Within RPBE, a near-interface N-Si2 dangling bond in the Si3N4/Si(001) system (3.0 Å into the amorphous Si3N4 from interface 1, total charge 0, reaction: N• + H2 → N-H + H) (remark: one path at one site in one model; the released atom ends up bonded, not free; an end point may not be fully relaxed; not checked against measurements) is found to have a backward barrier of 1.09 eV.